Computed values

| Crystal | Space group | Method | Remark | Result |
|---|---|---|---|---|
| orthorhombic MoWSSe$_{3}$ | Pmn2$_{1}$ | r2SCAN+rVV10 | - | hole mass (harmonic mean over directions) 0.876 m_e |
| Ga5As3Se3 | Pmm2 | r2SCAN | - | hole mass (harmonic mean over directions) 0.665 m_e |
| Mg4HgSe2Te3 | Imm2 | r2SCAN+rVV10 | - | hole mass (harmonic mean over directions) 0.472 m_e |
| rhombohedral AlCdPSe | R3m | GAM | - | hole mass (harmonic mean over directions) 0.348 m_e; shear modulus (Hill average) 30.27 GPa; Young's modulus (Hill average) 77.18 GPa; elastic constant C11 100.4 GPa; elastic constant C12 33.94 GPa |
| TaNb3Co4Si4 | P-43m | r2SCAN | doubtful | hole mass (harmonic mean over directions) 0.578 m_e |
| rhombohedral NaIF$_{6}$ | R$\bar{3}$ | HLE16 | - | hole mass (harmonic mean over directions) 3.981 m_e |
| tetragonal CuAuAgPSe$_{4}$ | I$\bar{4}$ | r2SCAN | doubtful: the gap is so narrow that the bands may be inverted | hole mass (harmonic mean over directions) 0.104 m_e |
| tetragonal SnZn$_{2}$S$_{4}$ | I$\bar{4}$2m | r2SCAN+D3(BJ) | - | hole mass (harmonic mean over directions) 0.613 m_e |